First-principles data

Calculations on the band of the Si-O stretch of OH bonded to Si (mixed with the bend of OH bonded to Si; motion of the slab's own bonds; one mode per cell) at the reacting site after the step O-MoOCl3* + H2S → O-MoOCl2(SH)* + HCl (earlier: MoOCl4 binds at O-H and loses Cl as HCl) on (101)-oriented alpha-cristobalite SiO2 with 4.9 Q3 Si-OH surface sites per nm² (1.6 nm² per periodic cell) with DFT (PBEsol) (remark: the product may have lower forms) yield a ⟨d⟩ of the stretching bonds of 1.637 Å.

With rev-vdW-DF2, we obtain for the band of the Ge-Si stretch of Si bonded to three Cl and Ge (mixed with the symmetric Si-Cl stretch of Cl bonded to Si; skeletal bend at Si bonded to three Cl and Ge; one mode per cell) at the reacting site after the step SiCl2(g) + Cl* → SiCl3* (at a surface Ge atom next to Ge) on Cl-covered Si(001)-2×1 (2.4 nm² cell) (remark: the product may have lower forms) a ⟨d⟩ of the stretching bonds of 2.403 Å.

Calculations on the band of the Si-O stretch of O bonded to Al and Si (mixed with the Al-O stretch of O bonded to Al and Si; one mode per cell) at the reacting site after the step O-H* + SiMe3(NMe2) → O-SiMe3* + HNMe2 on α-Al2O3(1-102) (hydroxylated, terminal OH: 4.1 nm⁻², bridging OH: 4.1 nm⁻²) (1.2 nm² per periodic cell) with DFT (PBEsol) (remark: the product may have lower forms) yield a ⟨d⟩ of the stretching bonds of 1.654 Å.

With r2SCAN+rVV10, we obtain for the band of the C-C stretch of CH bonded to two C and Ru (mixed with the C-C stretch of CH2 bonded to two C; bend of CH bonded to two C and Ru; the higher in wavenumber of 2 such; 2 modes per cell) at the reacting site after the step Ru(EtCp)2 → C14H17Ru* + H* (Ru(EtCp)2 dissociates at a C-H bond of an ethyl's CH3) on Ir(111) with no preadsorbed species (1.0 nm² per periodic cell) (remark: the product may have lower forms) a ⟨d⟩ of the stretching bonds of 1.428 Å, a Cartesian spring constant between the bonded atoms along the internuclear axis of 27.4 eV/Å² and a participation of the named motion in the band of 33 %.

Calculations on the band of the antisymmetric Si-Cl stretch of Cl bonded to Hf and Si (one mode per cell) at the reacting site after the step O-H* + Si(nPr)Cl3 → O-Si(nPr)Cl2* + HCl on hydroxylated m-HfO2(-111) surface (OH coverage: 2.3 nm⁻² terminal, 2.3 nm⁻² bridging) (1.3 nm² per periodic cell) with DFT (PBEsol) (remark: the product may have lower forms) yield a ⟨d⟩ of the stretching bonds of 2.250 Å.

With HSE06-D3(BJ), we obtain for the band of the Al-N stretch of NH2 bonded to Al (mixed with the motion of the slab's own bonds; the lower in wavenumber of 2 such; 5 modes per cell) at the reacting site before the step N-H* + HfCl4 → N-HfCl3* + HCl on AlN(10-10) surface with each top-layer Al capped by one NH2 and each top-layer N by one H (0.9 nm² per periodic cell) a ⟨d⟩ of the stretching bonds of 1.828 Å.

Calculations on the band of the antisymmetric C-H stretch of CH3 bonded to Pt (4 modes per cell) at the reacting site after the step Pt(MeCp)Me3 → Pt(MeCp)Me2* + Me* on Ru(0001) covered by a quarter monolayer of hcp-hollow O in a (2×2) structure (1.0 nm² per periodic cell) with rev-vdW-DF2 (remark: the product may have lower forms) yield a ⟨d⟩ of the stretching bonds of 1.100 Å.

Calculations on the band of the symmetric N-C stretch of CH3 bonded to N (the higher in wavenumber of 2 such; 3 modes per cell) at the reacting site after the step Hf(NMe2)4 → Hf(NMe2)3* + NMe2* on bare Ge(100), with buckled dimers (p(2×2)) (1.3 nm² cell) with r2SCAN+rVV10 (remark: the product may have lower forms) yield a ⟨d⟩ of the stretching bonds of 1.450 Å, a Cartesian spring constant between the bonded atoms along the internuclear axis of 20.0 eV/Å² and a participation of the named motion in the band of 75 %.

Calculations on the band of the Si-H stretch of SiH bonded to three Ge (one mode per cell) at the reacting site before the step Si-H* + Hf(NEtMe)4 → Si-Hf(NEtMe)3* + HNEtMe on H-passivated Si0.5Ge0.5(100)-2×1 surface with one H atom per dimer atom (1.2 nm² per periodic cell) with DFT (PBEsol) (remark: one random arrangement of the alloy) yield a ⟨d⟩ of the stretching bonds of 1.506 Å.